Computed values

r²SCAN gives YCo6P4 (P-6m2) a C11 of 369 GPa, a C12 of 119 GPa, a C13 of 119 GPa, a C33 of 347 GPa and a C44 of 86.5 GPa.